Simulation summary

La2Pt2SbP (P3m1), (11-20) surface, 8.8 Å film / optB88-vdW / ionization potential 4.0 eV
scheelite zirconium orthogermanate, Ag incorporated on the Ge sublattice (AgGe), 1 in 4 / LDA (remark: doubtful: it includes the strain energy of another functional's geometry) / ΔE_sub 7.2 eV